- gamma′-AlNi3 (Pm-3m, #221), (111) surface plane, 4.1 Å film: SevenNet-l3i5 (machine-learned potential) surface formation energy 1.84 J m-2
- Fe2Mn (I4/mmm), (001) surface, 10.6 Å film: PBEsol (remark: doubtful) surface formation energy 3.19 J m-2
- HfP (Fm-3m, #225), (001) surface plane, 10.5 Å film: PBEsol (remark: doubtful: it includes the strain energy of another functional's geometry) surface formation energy 0.99 J m-2
- MoN2Nb (P-6m2, #187), (11-20) surface plane, 8.9 Å film: PBE surface formation energy 1.58 J m-2
- delafossite PdCoO2 (R-3m), (10-10) surface, 6.6 Å film: CHGNet 0.3.0 (machine-learned potential) surface formation energy 0.91 J m-2
- CaAl2PbSi (P3m1), (11-20) surface, 6.5 Å film: PBE+D3(BJ) (remark: doubtful: it includes the strain energy of another functional's geometry) surface formation energy 0.84 J m-2
- L11 NiCu (R-3m), (11-20) surface, 7.4 Å film: MEAM (force field) surface formation energy 1.65 J m-2
- Cu3Pt (Pmmm, #47), (110) surface plane, 8.7 Å film: MEAM (force field) surface formation energy 1.40 J m-2
- vacancy-ordered double perovskite Cs2I6Zr, (111) surface plane, 6.7 Å film: TPSS (remark: doubtful: it includes the strain energy of another functional's geometry) surface formation energy 0.02 J m-2
- Au3Sc (P6_3/mmc, #194), (0001) surface plane, 12.0 Å film: PBEsol (remark: doubtful: it includes the strain energy of another functional's geometry) surface formation energy 1.31 J m-2
- AsBaFZn (P4/nmm, #129), (100) surface plane, 6.3 Å film: LDA (remark: doubtful: it includes the strain energy of another functional's geometry) surface formation energy 0.78 J m-2
- MgN2Ta (P4/mmm, #123), (110) surface plane, 6.5 Å film: r2SCAN surface formation energy 1.37 J m-2
- AgAuSn2 (P-3m1, #164), (10-10) surface plane, 7.4 Å film: LDA surface formation energy 0.85 J m-2
- Rh5Ru (C2/m, #12), (100) surface plane, 5.7 Å film: PET-OMat-S (machine-learned potential) surface formation energy 2.41 J m-2
- B20 NiSi, (001) surface plane, 8.9 Å film: r2SCAN surface formation energy 0.90 J m-2
- O6SnSr2Ti (I4/m, #87), (100) surface plane, 11.3 Å film: PBE surface formation energy 0.94 J m-2
- antifluorite Mg2Sn (Fm-3m, #225), (110) surface plane, 11.9 Å film: PET-OMAD-S (machine-learned potential) surface formation energy 0.66 J m-2
- rock-salt KCl (Fm-3m), (001) surface, 9.4 Å film: PBE+D3(BJ) (remark: doubtful: it includes the strain energy of another functional's geometry) surface formation energy 0.22 J m-2; vs lab value: surface energy 0.11 J/m² (single crystal, (001) face, 298 K, in air, cleavage)
- GaSb, (110) surface plane, 13.2 Å film: PET-OMat-S (machine-learned potential) surface formation energy 0.44 J m-2
- Ba3Al2Si2 (Immm), (100) surface, 6.4 Å film: PBEsol surface formation energy 0.84 J m-2
- Mo5Nb (P2/m, #10), (100) surface plane, 5.5 Å film: PBE surface formation energy 3.10 J m-2
- LiFeO2 (I41/amd), (001) surface, 8.1 Å film: PBEsol surface formation energy 0.66 J m-2
- Ti3CN2 (P-3m1), (10-10) surface, 7.9 Å film: r2SCAN surface formation energy 3.20 J m-2
- Heusler AlRu2Ti, (110) surface plane, 8.5 Å film: PBEsol surface formation energy 2.59 J m-2